First-principles data

When a magnesium substitutional in c-Si (charge -1, spin 1/2, about C3v symmetry, nucleus: Si with 3 Si at 2.32 to 2.33 Å and 1 Mg at 2.66 Å, with the most spin) is calculated with DD-PBE0 on HSE06 geometries, the atomic spin population (Voronoi partitioning) is 0.341 electrons.